At the r²SCAN level, YCo₂Si [Cmcm] shows a formation energy of -0.50 eV/atom.

According to SCAN, HfAg [P4/nmm] (remark: doubtful: it includes the strain energy of another functional's geometry) has a formation energy of -0.14 eV/atom.

According to r²SCAN, HfTiCo2Pd2In2 [P4/nmm] (2 + 2 superlattice) (remark: doubtful: it includes the strain energy of another functional's geometry) has a formation energy of -0.48 eV/atom.

According to MS-B86bl, Nb6GeSb [Pm-3] (1 + 1 superlattice) has a formation energy of -0.34 eV/atom.

At the PET-OMat-S (machine-learned potential) level, ordered CoAlSi₀.₅Ge₀.₅ [P4mm] (1:1 superlattice) shows a formation energy of -0.40 eV/atom.

At the PET-MAD-S 1.6 (machine-learned potential) level, La2ZnCdSi2 [Imm2] (1 + 1 superlattice) shows a formation energy of -0.64 eV/atom.

At the r²SCAN level, ordered Sn₀.₅Ge₀.₅S₀.₅Te₀.₅ [R3m] shows a formation energy of -0.20 eV/atom.

According to HSE, ordered PbCd₀.₅Hg₀.₅S₁.₅Se₀.₅ [R3m] (2:2 superlattice) has a formation energy of -0.42 eV/atom.

At the optPBE-vdW level, BaHOCl [P6₃mc] shows a formation energy of -2.30 eV/atom. In experiments on BaCl2Ba(OH)2 (phase not stated), the formation enthalpy is -1824.4 kJ/mol (298 K).

According to PET-MAD-S 1.6 (machine-learned potential), NbMoWAl [P4/mmm] (1:1 superlattice) has a formation energy of -0.02 eV/atom.

According to r²SCAN, HfSnPb [Amm2] (1:1 superlattice) has a formation energy of -0.04 eV/atom.

According to r2SCAN+D4, LiCuAl₂S₄ [I4̄] (remark: doubtful: it includes the strain energy of another functional's geometry) has a formation energy of -1.27 eV/atom.

At the GGA-PBEsol level, Cs₄Cd₄P₂BiSb [P4mm] (1:1 superlattice) shows a formation energy of -0.33 eV/atom.

At the HSE level, Mn2FeAl [P4/mmm] (remark: doubtful: it includes the strain energy of another functional's geometry) shows a formation energy of 0.29 eV/atom.

According to PET-OMat-S (machine-learned potential), In₂Al₂PNSb₂ [P4̄m2] (2:2 superlattice) has a formation energy of -0.05 eV/atom.

According to r2SCAN+rVV10, MnCu₅ [Amm2] (remark: not the ground state; doubtful: it includes the strain energy of another functional's geometry) has a formation energy of 0.03 eV/atom.

According to HSE, Ti2C [P-3m1] has a formation energy of -0.75 eV/atom.

At the PET-OMat-S (machine-learned potential) level, Ni₂Sn₂Al [P3̄m1] shows a formation energy of -0.23 eV/atom.

At the GAM level, NaLiPbGeBr₃Cl₃ [R3] (1:1 superlattice) shows a formation energy of -1.24 eV/atom.

According to r²SCAN, CuBSeS [P4̄] (2:2 superlattice) has a formation energy of -0.31 eV/atom.

At the r²SCAN level, YInN [P3m1] (4:4 superlattice) shows a formation energy of -0.62 eV/atom.

At the WC level, NiZnGa [P4₂/mmc] shows a formation energy of -0.29 eV/atom.

According to LDA, HfTaS₂Se₂ [Cm] (remark: doubtful: it includes the strain energy of another functional's geometry) has a formation energy of -1.22 eV/atom.

According to GGA-PBEsol, ZrPt [Cmcm] has a formation energy of -1.10 eV/atom. When ZrPt (Cmcm) is measured, the formation enthalpy is -190 kJ/mol.